Calculated properties

* α-cristobalite SiO2(101) with 4.9 Cl per nm², etch step (*O)SiCl3 + Cl2(g) → *OCl + SiCl4(g) (Cl2 breaking the last Si-O back bond; once the site has reacted with 2 HCl), 1.63 nm² cell: HSE06-D3(BJ)//r2SCAN+rVV10 with a CCSD(T) cluster correction (remark: not checked against measurements) E_ads of the reactant (negative if bound) -0.27 eV, net energy change from isolated reactants to isolated products 1.55 eV, ΔE_rxn from isolated reactants to adsorbed products (before desorption) 1.21 eV, desorption energy of the gas-phase product 0.34 eV